Computed values

With r2SCAN+rVV10, we obtain for LaSnTe3 in C2/m an average atomic basin volume of lanthanum from Bader analysis of 23.6 Å^3, an average atomic basin volume of tin from Bader analysis of 28.6 Å^3 and an average atomic basin volume of tellurium from Bader analysis of 41.8 Å^3.

With DFT-HSE06, we obtain for trigonal KVMoF₆ in P312, no. 149 a calculated band gap of 3.52 eV.

Calculations on Mn2CuGa4 in I4/mmm with DFT-r2SCAN yield a volume of 15.0 A^3/atom.

Calculations on Sc2ZrFe4Si4 in Immm with DFT-r2SCAN yield a magnetic moment per atom of 0.00 Bohr magnetons per atom.

With DFT-r2SCAN, we obtain for cubic Sc₄Fe₇Ge₆ in Im3̄m, no. 229 a local magnetic moment on Sc of -0.24 Bohr magnetons and a local magnetic moment on Ge of -0.04 Bohr magnetons.

Calculations on rhombohedral Na₃Sc₃ZrSe₈ in R3̄m, no. 166 with DFT-r2SCAN yield a minimum zirconium–selenium bond distance d_min of 2.71 Å, a minimum scandium–selenium bond distance d_min of 2.72 Å and a minimum sodium–selenium bond distance d_min of 2.98 Å.

With r2SCAN+rVV10, we obtain for monoclinic Li₂YNpCl₈ in P2/m, no. 10 a net magnetization of 0.15 T.

With DFT-r2SCAN, we obtain for SrSnS2F in P4/nmm a Drude plasma energy ħΩ_p of 3.54 eV, a Fermi-surface rms average of v_F of 7.61 ×10⁵ m/s, a ρ_0λ product of 29.9 ×10⁻¹⁶ Ω m², a lowest free-carrier plasma energy of 0.09 eV, an ω_p,max of 4.34 eV and a ρλ along the most favorable axis of 20.0 ×10⁻¹⁶ Ω m².

With r2SCAN+rVV10, we obtain for monoclinic La₆P₂NTe₃ in C2/m, no. 12 an electric field gradient V_zz at P of 0.49 ×10²¹ V/m², an EFG asymmetry parameter η at the P site of 0.05, an electric field gradient V_zz at N of 0.57 ×10²¹ V/m², an EFG asymmetry parameter η at the N site of 0.28, a magnitude of the N quadrupole coupling constant of 0.283 MHz and a position of the highest-frequency peak in the nitrogen NQR spectrum of 0.232 MHz.

With DFT-r2SCAN, we obtain for MgRh3Si7 in R-3c an average QTAIM charge of Mg of 1.68 e, an average QTAIM charge of Rh of -1.38 e and an average QTAIM charge of Si of 0.35 e.

Calculations on monoclinic PuBrCl₂ in Cc, no. 9 with DFT-HSE06 yield a calculated smallest valence-to-conduction band separation at the same k-point of 3.28 eV.

Calculations on orthorhombic YZrSi₂ in Pmc2₁, no. 26 with DFT-r2SCAN yield a wavelength of the reflectance dip of 540 nm and a R_min at the reflectivity dip of 44 %.

With r2SCAN+U+rVV10, we obtain for triclinic C₁₀H₃₂CoN₆O₁₆S₂ in P1̄, no. 2 a calculated band gap of 2.67 eV.

With DFT-r2SCAN, we obtain for tetragonal YRuSb₂ in P4/nmm, no. 129 an electric field gradient V_zz at Y of -4.02 ×10²¹ V/m² and an EFG asymmetry parameter η at the Y site of 0.00.

Calculations on monoclinic RbKMnBr₄ in P2₁/m, no. 11 with r2SCAN+U+rVV10 yield a magnetic moment per atom of 0.00 Bohr magnetons per atom.

Calculations on monoclinic PaMoO₅ in C2/c, no. 15 with DFT-r2SCAN yield an electric field gradient V_zz at Mo of -6.10 ×10²¹ V/m², an EFG asymmetry parameter η at the Mo site of 0.82, a magnitude of the Mo quadrupole coupling constant of 3.24 MHz and a position of the highest-frequency peak in the molybdenum NQR spectrum of 0.883 MHz.

With DFT-r2SCAN, we obtain for tetragonal FeRh₄Zn₂Ge in P4/mmm, no. 123 a net magnetization of 0.50 T and a spin polarization of the density of states at the Fermi level of -11 %.

With DFT-r2SCAN, we obtain for tetragonal ZrV₂Ru₃ in P4/mmm, no. 123 an average atomic basin volume of zirconium from Bader analysis of 14.3 Å^3, an average atomic basin volume of vanadium from Bader analysis of 9.1 Å^3 and an average atomic basin volume of ruthenium from Bader analysis of 18.7 Å^3.

With DFT-r2SCAN, we obtain for tetragonal Ba₃PbCl₄F₄ in P4mm, no. 99 a barium 5p occupation number per atom of 6.0, a VBM-referenced center of mass of the occupied Ba 5p partial DOS of -9.89 eV, a lead 6s occupation number per atom of 1.9, a VBM-referenced center of mass of the occupied Pb 6s partial DOS of -5.09 eV, a lead 6p occupation number per atom of 0.8 and a VBM-referenced center of mass of the occupied Pb 6p partial DOS of -2.50 eV.

With DFT-r2SCAN, we obtain for monoclinic Ca₃Au₂Ga₄ in C2/m, no. 12 an Im ε_inter at ħω = 3 eV of 7.4 and an Im ε_inter at ħω = 5 eV of 6.4.

Calculations on monoclinic Cu₂AgAu₂Ga₂ in C2/m, no. 12 with DFT-r2SCAN yield a mass density of 12 g/cm^3.

With DFT-r2SCAN, we obtain for tetragonal La₂AuIn₇ in P4mm, no. 99 a heat of formation of -0.50 eV atom⁻¹.

With r2SCAN+rVV10, we obtain for C11H16BNO4 in P21 a m_e* of 2.70 m_e.

Calculations on monoclinic Sr₂Ir₂Sn in C2/c, no. 15 with DFT-r2SCAN yield a real dielectric function ε_1(633 nm) of 7.0 and an ε″(633 nm) of 16.